DFT results

Calculations on a 2D sheet of monoclinic AgBP2S6 (space group C2) (1L) with HSE06@PBE yield an electron affinity of 4.13 eV.
With WC, we obtain for a B substitutional on Zn (site 1 of 2) in trigonal BeZn5O6 (space group P31m) (20% B substitution) a calculated widest gap near the Fermi level of 1.661 eV and a calculated gap between filled and empty levels of 0.000 eV.
Calculations on the (001) surface of MnFe2Co2 (space group C2/m) (13.6 Å film) with DFT-PBE yield a surface energy of 2.51 J/m2.
With HSE06@PBE, we obtain for rhombohedral Rb2O(10-11) (space group R-3m) (t_film = 10.9 Å) a calculated band gap of 1.58 eV.
In the lab, PtNi3 (Pm-3m) shows a saturation moment per atom of 0.38 μB (Cu3Au type (L1_2), ordered, annealed, ordered; extrapolated to 0 K). With DFT-PBE, we obtain for L12 PtNi3 (space group Pm-3m) a magnetic moment of 0.59 μB/atom.
When GaN (wurtzite, P63mc) is measured, the electron affinity is 4.1 eV (298 K). Calculations on the (110) surface of zinc-blende GaN (space group F-43m) (6.4 Å film) with PBE0@PBE yield an electron affinity of 3.53 eV.
With MACE-MPA-0 (machine-learned potential), we obtain for tetragonal TaNbW3 (space group I4mm) an elastic constant C44 of 85.65 GPa.
Calculations on Ge3Sn (space group P3m1) with DFT-PBEsol yield a density of states within about 0.4 eV of the Fermi level of 0.119 states/eV per atom.